Simulation summary

Compound & Space group & System & Method & Remark & Result \\
\hline
Rh2BiTe3 & P-3 & P substituting for Te, 1 in 18 & HSE06 & - & computed gap between filled and empty levels 0.000 eV \\
SrCaS2O8 & P-3m1 & F substituting for O (1-fold site), 1 in 24 & PBE0 & - & computed gap between filled and empty levels 3.644 eV; net spin moment of the cell 1 μB; largest spin moment on one atom 0.231 μB \\
BaHgSnS4 & Ama2 & K substituting for Ba, 1 in 4 & HSE06 & doubtful: a missing or small moment may come from starting with too little spin, or none & computed gap between filled and empty levels 0.000 eV \\
Cs4Au2AsBi & Amm2 & neutral As vacancy, 32-atom cell & HSE06 & - & computed gap between filled and empty levels 0.000 eV; largest spin moment on one atom 0.039 μB \\
In4P2AsSb & I-4 & Se substituting for P (site 1 of 2), 1 in 10 & rVV10 & - & computed gap between filled and empty levels 0.000 eV \\
RuAl2 & Fddd & Pb substituting for Ru, 1 in 8 & r2SCAN & - & computed gap between filled and empty levels 0.000 eV \\
Sn4Ge2STe5 & P3m1 & Sb substituting for Te (site 5 of 5), 1 in 20 & LDA & - & computed gap between filled and empty levels 0.000 eV \\
HfPtSi & Pnma & Nb-on-Hf substitution, on 1 of 8 sublattice sites & PBEsol & - & computed gap between filled and empty levels 0.000 eV \\
Sn5Ge8C & Cm & - & HSE12s & - & computed gap between filled and empty levels 0.000 eV \\
SrRhO6I & P312 & neutral Rh self-interstitial, 27 atoms per supercell & DD-RSH-CAM & - & computed gap between filled and empty levels 2.356 eV; net spin moment of the cell 3 μB; largest spin moment on one atom 0.402 μB \\
MoCoGa & F-43m & vanadium-on-Mo substitution, on 1 of 8 sublattice sites & PBEsol & - & computed gap between filled and empty levels 0.000 eV \\
ordered In0.5Ga0.5S0.5Te0.5 & P-6m2 & - & rVV10 & - & computed gap between filled and empty levels 0.000 eV \\
Be2BO3F & R-3c & Si substituting for B, 1 in 6 & PBEsol & - & computed gap between filled and empty levels 1.667 eV \\
Cd6ZnTe7 & R3m & neutral Cd vacancy (site 5 of 6), 42-atom cell & mBEEF & - & computed gap between filled and empty levels 0.000 eV \\
SiC2N4 & Pn-3m & Cu-on-Si substitution, on 1 of 4 sublattice sites & B1WC & doubtful: the result may have an error that comes from the set-up or the analysis & computed gap between filled and empty levels 0.000 eV \\
SnSi2N4 & Cc & C substituting for N (site 2 of 4), 1 in 16 & vdW-DF-cx & - & computed gap between filled and empty levels 0.661 eV \\